Simulation summary

compound	system	theory	remark	result
α-cristobalite SiO2(101) with 4.9 single silanols per nm²	ordered monolayer of the silanetriol C4H12O3Si (O-H* + R-Si(OH)3 → O-Si(OH)2R* + H2O, R = butyl), 2.45 molecules per nm², 1 per cell	optB88-vdW on rev-vdW-DF2 geometries	not checked against measurements; the silanes aren't cross-linked	grafting energy per molecule from the vapour onto the ungrafted surface (favourable when negative) -1.30 eV
bare Mo(110) substrate	ordered monolayer of the alkyne C12H5F17 (R-C≡CH → RCC* + ½ H2, R = 1H,1H,2H,2H-perfluorodecyl), coverage 2.86 molecules nm⁻², 1 per surface cell	rev-vdW-DF2	not checked against measurements	grafting energy per molecule from the vapour onto the ungrafted surface (favourable when negative) -4.07 eV; area-normalized reaction energy with respect to the uncoated substrate and the vapor (negative values favorable) -11.6 eV/nm²; work function of the surface without the monolayer 4.85 eV
unmodified ZrO2(-111) in the monoclinic phase	ordered monolayer of the carboxylic acid C13H26O2 (R-COOH → RCOO* + H*, R = dodecyl, H* on a surface anion), coverage 2.25 molecules nm⁻², 1 per surface cell	BEEF-vdW on rev-vdW-DF2 geometries	not checked against measurements	grafting energy per molecule from the vapour onto the ungrafted surface (favourable when negative) -2.57 eV
bare Cu(111) substrate	ordered monolayer of the sulfonic acid C12H26O3S (R-SO3H → RSO3* + ½ H2, R = dodecyl), coverage 4.55 molecules nm⁻², 1 per surface cell	optB88-vdW on rev-vdW-DF2 geometries	not checked against measurements	grafting energy per molecule from the vapour onto the ungrafted surface (favourable when negative) -2.48 eV
bare Co(0001)	ordered monolayer of the sulfonic acid C8H18O3S (R-SO3H → RSO3* + ½ H2, R = octyl), 3.17 molecules per nm², 1 per cell	optB88-vdW on rev-vdW-DF2 geometries	not checked against measurements	grafting energy per molecule from the vapour onto the ungrafted surface (favourable when negative) -2.21 eV
bare rutile TiO2(110)	ordered monolayer of the thiol C4H10S (R-SH → RS* + H*, R = butyl, H* on a surface anion), coverage 2.61 molecules nm⁻², 1 per surface cell	BEEF-vdW on rev-vdW-DF2 geometries	not checked against measurements; sensitive to the slab's thickness	grafting energy per molecule from the vapour onto the ungrafted surface (favourable when negative) -0.65 eV
bare Ru(0001) substrate	ordered monolayer of the carboxylic acid C13H10O2 (R-COOH → RCOO* + ½ H2, R = biphenyl-4-yl), coverage 4.54 molecules nm⁻², 2 per surface cell	BEEF-vdW on rev-vdW-DF2 geometries	not checked against measurements	grafting energy per molecule from the vapour onto the ungrafted surface (favourable when negative) -1.48 eV; work function of the surface without the monolayer 5.23 eV
adsorbate-free α-Al2O3(0001)	ordered monolayer of the carboxylic acid C12H24O3 (R-COOH → RCOO* + H*, R = 11-hydroxyundecyl, H* on a surface anion), coverage 2.56 molecules nm⁻², 1 per surface cell	r2SCAN+rVV10 on rev-vdW-DF2 geometries	not checked against measurements	grafting energy per molecule from the vapour onto the ungrafted surface (favourable when negative) -3.11 eV